Ga_Sn defect in a free-standing 1T-SnS2 monolayer | r²SCAN+rVV10 (remark: one charge is never the lowest in HSE06 (negative U); such values missed their lab check) | ε(+/0) − Ev: 0.85 eV | Ec − ε(+/0): 1.10 eV | Fermi-level position of the +1/0 charge-state transition, with the vacuum level as zero: -6.26 eV | ε(0/-) − Ev: 0.50 eV | Ec − ε(0/-): 1.45 eV | Fermi-level position of the 0/-1 charge-state transition, with the vacuum level as zero: -6.61 eV
monoclinic hafnium oxide (space group P21/c), Pd diffusing interstitially, path: the lowest for long-range travel within one plane, charge 0 | GGA-PBEsol (remark: not checked against measurements) | minimum eigenvalue of ΔPij = Pij(saddle) − ⟨Pij(ground state)⟩, averaged over orientations, P being the elastic dipole tensor (positive for expansion): 2.4 eV | ΔP2 (ΔP1 ≤ ΔP2 ≤ ΔP3), principal values of the saddle-point elastic dipole minus the orientation-averaged ground-state dipole, positive = expansive: 13.4 eV | max. principal value of the migration dipole tensor, transition state minus orientational average of the ground state (> 0 for expansion): 24.9 eV
initially bare InP(110), after adsorbing 10.9 Cl per nm², 1.47 nm² cell | r²SCAN+rVV10 (remark: a rebuilt layer, which a real surface needn't reach) | average Bader charge on added Cl atoms coordinated to 2 In: -0.64 e | mean bonded Cl-In interatomic distance, added Cl attached to 2 In: 2.607 angstrom
WSi2 (space group I4/mmm), free-standing 1.36 nm thick (110) film, 6 atomic layers, 300 K, current along [1-1-1] | PBEsol + non-self-consistent spin-orbit coupling on rescaled r²SCAN geometries (remark: not checked against measurements) | ballistic electrical conductance per unit width with a rigid -0.2 eV shift of the Fermi level: 7.56 G₀/nm | ballistic electrical conductance per unit width with a rigid -0.1 eV shift of the Fermi level: 7.40 G₀/nm | ballistic electrical conductance per unit width with a rigid +0.1 eV shift of the Fermi level: 5.82 G₀/nm | ballistic electrical conductance per unit width with a rigid +0.2 eV shift of the Fermi level: 5.69 G₀/nm